compound; symmetry; system; method; remark; result
orthorhombic Nb2Rh3Ni3; Pmmm, No. 47; neutral O interstitial defect, 32-atom cell; r2SCAN+rVV10; -; electronic density of states near the Fermi level (within about 0.4 eV) 0.591 states/eV per atom
tetragonal Cu3SbSe4; I-42m, No. 121; Sb-site As, 1 in 4; DFT-HSE06; doubtful: the average over energy may be far from the value at the Fermi level itself, and can even change the other way; electronic density of states near the Fermi level (within about 0.4 eV) 0.123 states/eV per atom
monoclinic Nb3CN2; P21, No. 4; -; DFT-HSE06; -; electronic density of states near the Fermi level (within about 0.4 eV) 0.276 states/eV per atom
tetragonal TaMo2CrN2; P4mm, No. 99; neutral Ta antisite on the Cr site, 24-atom cell; DFT-HSE06; -; "electronic density of states near the Fermi level (within about 0.4 eV) 0.252 states/eV per atom; spin polarisation of the electronic states near the Fermi level 5.27 %; total spin moment per cell 7.342 Bohr magnetons; maximum spin magnetic moment on a single atom 2.901 Bohr magnetons"
orthorhombic LaY2Ag6Al6; Fmmm, No. 69; -; r2SCAN+D3(BJ)-ATM; -; electronic density of states near the Fermi level (within about 0.4 eV) 0.475 states/eV per atom
rhombohedral MgAu4CuAl2; R-3m, No. 166; -; HSEsol; doubtful; electronic density of states near the Fermi level (within about 0.4 eV) 0.206 states/eV per atom
6R-tantalum(IV) sulfide; -; -; DFT-r2SCAN; -; electronic density of states near the Fermi level (within about 0.4 eV) 0.510 states/eV per atom
hexagonal YZnSn; P63/mmc, No. 194; Sn-site Cd, 1 in 12; DFT-r2SCAN; -; electronic density of states near the Fermi level (within about 0.4 eV) 0.197 states/eV per atom
hexagonal NbW2C3; P-6m2, No. 187; C-site S (next to 6 W), 1 in 12; DFT-r2SCAN; -; electronic density of states near the Fermi level (within about 0.4 eV) 0.305 states/eV per atom
rhombohedral ZnGeH6; R-3, No. 148; Zn-site Cu, 1 in 4; PBEsol+SOC; -; electronic density of states near the Fermi level (within about 0.4 eV) 0.093 states/eV per atom
orthorhombic TiTaMo4; Cmmm, No. 65; neutral Ta antisite on the Ti site, 36-atom cell; DFT-r2SCAN; -; electronic density of states near the Fermi level (within about 0.4 eV) 0.577 states/eV per atom
CaCuO2; P4/mmm; Mo substituting for Cu, 1 in 8; r2SCAN+SOC; -; electronic density of states near the Fermi level (within about 0.4 eV) 0.248 states/eV per atom
tetragonal Sr2Zn3InAl4; P-4m2, No. 115; neutral Sr antisite on the Al site (site 1 of 3), 30-atom cell; WC; -; electronic density of states near the Fermi level (within about 0.4 eV) 0.368 states/eV per atom
Ru2NiCuAl2; P4mm; neutral Ni-on-Al antisite (8-fold site), 24-atom cell; DFT (LDA); -; electronic density of states near the Fermi level (within about 0.4 eV) 0.917 states/eV per atom
YNiZnSi2; I-4m2; neutral Zn interstitial, 25-atom cell; DFT (LDA); -; electronic density of states near the Fermi level (within about 0.4 eV) 0.239 states/eV per atom
SrCu4Sn2; I4/mcm; Ba substituting for Sr, 1 in 4; DFT (LDA); -; electronic density of states near the Fermi level (within about 0.4 eV) 0.305 states/eV per atom
cubic YbCu4Cd; F-43m, No. 216; neutral Cu antisite on the Cd site, 24-atom cell; DFT-r2SCAN; doubtful; electronic density of states near the Fermi level (within about 0.4 eV) 1.880 states/eV per atom
MoCoGe4; Pmc21; neutral Mo interstitial, 24-atom cell; DFT-HSE06; -; electronic density of states near the Fermi level (within about 0.4 eV) 0.264 states/eV per atom
AgCu2Al; P4mm; neutral Cu vacancy (8-fold site), 32-atom cell; HISS; -; electronic density of states near the Fermi level (within about 0.4 eV) 0.219 states/eV per atom
trigonal Ti2TaRu6Al3; P-3m1, No. 164; neutral Ru vacancy defect (next to 4 Al and 4 Ti), 36-atom cell; r2SCAN-L; -; electronic density of states near the Fermi level (within about 0.4 eV) 0.598 states/eV per atom
tetragonal TiRuIrSn; I-4m2, No. 119; -; HISS; -; electronic density of states near the Fermi level (within about 0.4 eV) 0.234 states/eV per atom
rhombohedral In5Te2Se2S; R3m, No. 160; S-site I, 1 in 4; DFT-HSE06; -; electronic density of states near the Fermi level (within about 0.4 eV) 0.262 states/eV per atom
Ti3AlC; Pm-3m; V substituting for Ti, 1 in 24; DFT-HSE06; -; electronic density of states near the Fermi level (within about 0.4 eV) 0.475 states/eV per atom
orthorhombic Ni3Ag3Au2In16; I222, No. 23; -; SG4; -; electronic density of states near the Fermi level (within about 0.4 eV) 0.424 states/eV per atom
ε-Fe2N-type tungsten semicarbide; -; W-site Pb, 1 in 18; DFT (LDA); -; electronic density of states near the Fermi level (within about 0.4 eV) 0.512 states/eV per atom
BaMnAl3; Pm-3m; K substituting for Ba, 1 in 8; mBEEF; -; electronic density of states near the Fermi level (within about 0.4 eV) 0.396 states/eV per atom
rhombohedral Sc3Pd2; R-3, No. 148; Sc-site W (10-fold site), 1 in 18; DFT-r2SCAN; -; electronic density of states near the Fermi level (within about 0.4 eV) 0.963 states/eV per atom
tetragonal VWGeSi3; P4mm, No. 99; -; r2SCAN+rVV10; -; electronic density of states near the Fermi level (within about 0.4 eV) 0.299 states/eV per atom
cubic Ti3Sn; Pm-3m, No. 221; Ti-site Pb, 1 in 24; DFT-HSE06; -; electronic density of states near the Fermi level (within about 0.4 eV) 0.871 states/eV per atom
orthorhombic V3SiC; Cmcm, No. 63; -; rev-vdW-DF2; -; electronic density of states near the Fermi level (within about 0.4 eV) 0.638 states/eV per atom
NiCu6Zn; P4/mmm; neutral C interstitial, 32-atom cell; AM05; -; electronic density of states near the Fermi level (within about 0.4 eV) 0.343 states/eV per atom
tetragonal ScRh2Pt; P4/mmm, No. 123; Sc-site Hf, 1 in 8; SCAN+rVV10; -; electronic density of states near the Fermi level (within about 0.4 eV) 0.780 states/eV per atom